First-principles data

Q: What does DFT (PBEsol) give for monoclinic In3AlSb2As2 in No. 5 (under biaxial strain of -1.6% in the (100) plane)?
A: The computed E_gap is 0.15 eV.